Calculated properties

Crystal; Space group; System; Method; Remark; Result
HfZrO4 (hafnium zirconate); P-1, #2; Ar_i, an ordered alloy; r2SCAN with HSE06 band edges; "the carriers may be the host's own; a lower state may be missing"; zero phonon line (electron capture at charge +2) 3.55 eV
hydroxyl-terminated monoclinic HfO2(-111) with 2.3 terminal and 2.3 bridged OH per nm²; -; "band of the bend of OH bonded to two Hf (mixed with the bend of CH bonded to two C and Ru; the 2nd highest in wavenumber of 4 such; one mode per cell) at the reacting site after the step O-H* + RuCp2 → O-Ru(C5H5)* + CpH, 1.3 nm² cell"; r2SCAN+rVV10; the product may have lower forms; share of the named motion in the band 75 %
hydroxylated α-Al2O3(0001), with 15.3 bridging OH per nm²; -; "band of the Mo-Cl stretch of Cl bonded to Mo (mixed with the skeletal bend at Mo bonded to three Cl and two O; the higher in wavenumber of 2 such; 2 modes per cell) at the reacting site after the step O-MoCl4* + H2O → O-MoCl3(OH)* + HCl (earlier: MoCl5 binds at O-H and loses Cl as HCl), 1.4 nm² cell"; rev-vdW-DF2; "not checked against measurements; the product may have lower forms; less sure, as it couples to atoms that were held"; infrared intensity (per cell, field normal to the surface) 4.0 km/mol
one adsorbed Zn atom on the bare (10-10) surface of AlN; -; -; transition-state theory on rev-vdW-DF2 with r2SCAN+rVV10's prefactor; the same calculation in r2SCAN+rVV10 missed its lab check on barriers; "rate per path of hopping in the second easiest direction (25 °C) 3300 s⁻¹; rate per path of hopping in the second easiest direction (100 °C) 320000 s⁻¹; rate per path of hopping in the second easiest direction (250 °C) 5.9e+07 s⁻¹; rate per path of hopping in the second easiest direction (400 °C) 1.1e+09 s⁻¹"
Mo (molybdenum); Im-3m, #229; cleavage along a (100) plane doped with Cu at Mo sites, 2.52 Cu per nm² or 1 per 4 primitive cells of the plane, neutral cell, cut between atomic planes 1.58 Å apart; r²SCAN; r2SCAN probably overstates the clean faces' magnetism; "traction (at a rigid opening of 0.25 Å) 26.9 GPa; traction (at a rigid opening of 0.45 Å) 36.5 GPa; traction (at a rigid opening of 0.65 Å) 39.0 GPa; traction (at a rigid opening of 0.9 Å) 36.2 GPa; traction (at a rigid opening of 1.4 Å) 25.4 GPa; traction (at a rigid opening of 2.2 Å) 11.1 GPa"
cubic yttrium sesquioxide; Ia-3, #206; Vac_O-Ge_Y associate, charge -2, spin 1/2, on the Y site with 6 O at a mean 2.28 Å, about C1 symmetry, nucleus: O with 4 Y at 2.27 to 2.36 Å, 3.7 Å from the atom with the most spin; PBEsol on HSE06 geometries; -; "isotropic ¹⁷O hyperfine coupling a -6.81 MHz; axial ¹⁷O hyperfine coupling b (A∥ = a + 2b) -2.71 MHz; quadrupole coupling eQVzz/h of ¹⁷O 0.79 MHz; net spin on the atom (in its Voronoi cell) 0.036 electrons"
NiAl (nickel monoaluminide); Pm-3m, #221; vacancy-mediated Nb diffusion, on Ni's site, paired with a vacancy of Ni; optB86b-vdW on r2SCAN geometries; not checked against measurements; solute-vacancy binding energy (positive if they attract) 0.16 eV
CaMgSi2O6 in the amorphous state; -; reaction Ca-O + HF → Ca-F + H-O of one molecule with one Ca-O bond, at one 2.45 Å bond picked for a low product, with the attacked Ca bonded to 5 O, and the leaving O to 1 Si, 1 Mg and 1 Ca at angles of 98° and 137° to the bond; PBE0-D3(BJ) on r2SCAN+rVV10 geometries; "a learned potential made the glass; the molecule falls apart with no barrier"; calculated gap of the cell at Γ (in the product) 6.52 eV
amorphous gallium zinc oxide with an atomic Ga:Zn ratio of 1:1; -; "H atom (of a hydroxyl; nearest O at 1.046 and 1.48 Å; its O has Ga at 1.86 Å (which has 4 O), Zn at 2.16 Å (4 O), Zn at 2.20 Å (4 O)) at interstitial H (charge -1; as a hydroxyl; nearest metals Ga at 2.3 Å, Zn at 2.4 Å, Zn at 2.6 Å, Zn at 2.7 Å and Zn at 2.9 Å)"; r²SCAN; "such values missed their lab check, which had only other elements; a learned potential made the glass; metals trap two of the electrons"; "quadrupole coupling C_Q of ²H 0.109 MHz; field-gradient asymmetry η 0.13"
amorphous indium gallium oxide with an atomic In:Ga ratio of 2:1; -; "O atom (bonded to 4 In; 3.47 Å from the defect) at interstitial H (charge -1; as a hydroxyl; nearest metals In at 2.6 Å, In at 2.8 Å, In at 2.8 Å, In at 2.8 Å and Ga at 2.8 Å)"; HSE06 on r2SCAN geometries; "such values missed their lab check; a learned potential made the glass; metals trap two of the electrons, and in HSE06 such forms are almost never as stable as charge +1; includes a lasting rearrangement of the glass"; quadrupole coupling C_Q of ¹⁷O 3.98 MHz
(Mg, Si) co-doped layered hexagonal GaN with 8.33% Mg and 8.33% Si on the cation sites, layers held flat; -; clamped to the wurtzite phase's (0001) plane at -2% biaxial strain, one quasi-random Ga40Mg4Si4N48 cell; r2SCAN+rVV10; not checked against measurements; "lattice constant a 3.106 Å; lattice constant c 5.249 Å"
rutile germanium(IV) oxide; -; Tc_Ge, charge 0, spin 3/2, about D2h symmetry, nucleus: Tc with 6 O at 1.97 to 1.98 Å, part of the defect and with the most spin; DD-PBE0 on HSE06 geometries; "transition-metal guests' couplings missed their lab check; the orbital term is left out, and may be large"; "isotropic ⁹⁹Tc hyperfine coupling a -339 MHz; axial ⁹⁹Tc hyperfine coupling b (A∥ = a + 2b) -5.65 MHz"